{"compound": "orthorhombic S8 Sn1 Ta1 W2", "space_group": "Imm2", "system": "neutral Li in an interstitial position, 24-atom cell, from the pure elements", "method": "r²SCAN+rVV10", "remark": "doubtful: the cells may differ in a second way, such as a distortion that only some of them made, so their differences needn't come from the stated change", "defect formation energy [eV]": -1.76}
{"compound": "hexagonal B6 Mo1 Zr2", "space_group": "P6/mmm", "system": "neutral native B interstitial, 27-atom cell, from the pure elements", "method": "r2SCAN meta-GGA", "defect formation energy [eV]": 4.09}
{"compound": "tetragonal Ag1 Pt2 Sc1", "space_group": "I4/mmm", "system": "neutral Ag antisite on the Pt site, 32-atom cell, from the pure elements", "method": "OFR2", "remark": "doubtful: it includes the strain energy of another functional's geometry", "defect formation energy [eV]": 0.94}
{"compound": "monoclinic Al1 As1 Ga4 Sb4", "space_group": "Cm", "system": "neutral vacancy on the Ga sublattice (site 4 of 4), 30-atom cell, from the pure elements", "method": "HSE06 hybrid DFT", "remark": "doubtful: it includes the strain energy of another functional's geometry", "defect formation energy [eV]": 3.05}
{"compound": "tetragonal Mo2 Nb1 Si8 W1", "space_group": "P4/mmm", "system": "neutral vacancy on the Nb sublattice, 48-atom cell, from the pure elements", "method": "r2SCAN meta-GGA", "defect formation energy [eV]": 4.69}
{"compound": "tetragonal Co1 Ge2 Ru1 Sr1", "space_group": "I-4m2", "system": "neutral vacancy on the Ge sublattice, 25-atom cell, from the pure elements", "method": "BEEF-vdW", "remark": "doubtful: it includes the strain energy of another functional's geometry", "defect formation energy [eV]": 2.51}
{"compound": "monoclinic Ca2 Nb3 O8", "space_group": "C2/m", "system": "neutral vacancy on the Ca sublattice, 26-atom cell, from the pure elements", "method": "MACE-MPA-0 (machine-learned potential)", "defect formation energy [eV]": 3.63}
{"compound": "monoclinic F6 Sn1 Ti1", "space_group": "C2/c", "system": "neutral Sn antisite on the Ti site, 48-atom cell, from the pure elements", "method": "DFT (PBEsol)", "defect formation energy [eV]": 4.59}
{"compound": "AlB2P3", "space_group": "P3m1", "system": "neutral Al-on-P antisite (site 4 of 6), 36-atom cell, from the pure elements", "method": "HSE06 hybrid DFT", "remark": "doubtful: it includes the strain energy of another functional's geometry", "defect formation energy [eV]": 2.52}
{"compound": "tetragonal Al2 B1 In1 N4", "space_group": "P-42m", "system": "neutral vacancy on the Al sublattice, 64-atom cell, from the pure elements", "method": "DFT (PBEsol)", "defect formation energy [eV]": 7.26}
{"compound": "trigonal Co8 Mo1 Ni1 Ta2", "space_group": "P3m1", "system": "neutral vacancy on the Ta sublattice (next to 10 Co, 3 Ni and 3 Ta), 36-atom cell, from the pure elements", "method": "PET-OMat-S (machine-learned potential)", "defect formation energy [eV]": 3.33}
{"compound": "Ag3In4Sn", "space_group": "P3m1", "system": "neutral N interstitial, 32-atom cell, from the pure elements", "method": "BLYP", "remark": "doubtful: it includes the strain energy of another functional's geometry", "defect formation energy [eV]": 1.73}
{"compound": "rhombohedral Pd5 Pt3", "space_group": "R-3m", "system": "neutral Pt antisite on the Pd site (site 1 of 3), 32-atom cell, Pt-rich", "method": "SevenNet-0 (machine-learned potential)", "defect formation energy [eV]": -0.07}
{"compound": "tetragonal La1 Ni4 Zn2", "space_group": "I4/mmm", "system": "neutral vacancy on the La sublattice, 28-atom cell, from the pure elements", "method": "DFT (PBEsol)", "defect formation energy [eV]": 3.90}
{"compound": "tetragonal Ag1 Rh2 Sc3", "space_group": "P4/mmm", "system": "neutral vacancy on the Rh sublattice, 24-atom cell, from the pure elements", "method": "DFT (PBEsol)", "remark": "doubtful", "defect formation energy [eV]": 2.50}
{"compound": "hexagonal Au1 La2 Si2 Zn1", "space_group": "P-6m2", "system": "neutral vacancy on the Si sublattice (next to 3 Zn), 24-atom cell, from the pure elements", "method": "WC", "remark": "doubtful: it includes the strain energy of another functional's geometry", "defect formation energy [eV]": 2.70}
{"compound": "rhombohedral Hf1 N5 Nb1 Zr3", "space_group": "R3m", "system": "neutral B in an interstitial position, 30-atom cell, from the pure elements", "method": "HSE06 hybrid DFT", "remark": "doubtful: it includes the strain energy of another functional's geometry", "defect formation energy [eV]": 3.52}
{"compound": "SrMg6Al2", "space_group": "P4/mmm", "system": "neutral Sr-on-Mg antisite (site 1 of 3), 72-atom cell, from the pure elements", "method": "AM05", "remark": "doubtful: it includes the strain energy of another functional's geometry", "defect formation energy [eV]": 0.65}
{"compound": "cubic Fe1 Ga1 Hf1 Ru1", "space_group": "F-43m", "system": "neutral Fe antisite on the Ru site, 32-atom cell, from the pure elements", "method": "r2SCAN meta-GGA", "remark": "doubtful", "defect formation energy [eV]": 0.75}
{"compound": "trigonal N1 O1 Zr6", "space_group": "P-31c", "system": "neutral vacancy on the O sublattice, 32-atom cell, from the pure elements", "method": "SevenNet-0 (machine-learned potential)", "defect formation energy [eV]": 5.19}
{"compound": "Ta2NbFe9", "space_group": "R-3m", "system": "neutral Nb-on-Fe antisite (site 2 of 3), 36-atom cell, from the pure elements", "method": "DFT (PBEsol)", "defect formation energy [eV]": 0.85}
{"compound": "monoclinic Ag2 Hg1 Se2", "space_group": "C2/m", "system": "neutral vacancy on the Se sublattice, 35-atom cell, from the pure elements", "method": "DFT-LDA", "remark": "doubtful: it includes the strain energy of another functional's geometry", "defect formation energy [eV]": 1.59}
{"compound": "monoclinic Ba4 Br2 Pd1 Pt1", "space_group": "P2/m", "system": "neutral native Br interstitial, 32-atom cell, from the pure elements", "method": "r²SCAN+SOC", "remark": "doubtful: it includes the strain energy of another functional's geometry", "defect formation energy [eV]": -2.32}
{"compound": "tetragonal Ag3 In1 Mg4", "space_group": "P4/mmm", "system": "neutral vacancy on the Ag sublattice (site 2 of 3), 64-atom cell, from the pure elements", "method": "HSE06 hybrid DFT", "remark": "doubtful: it includes the strain energy of another functional's geometry", "defect formation energy [eV]": 0.71}